rev-vdW-DF2 predicts that TaCl3(ads) on Al3Ta(110) with Al termination (remark: this method missed its lab check) has a binding energy to the surface (negative if bound) of -3.96 eV and a formation energy with Ta(s), HCl(g) and H2(g) as reference states of -3.87 eV.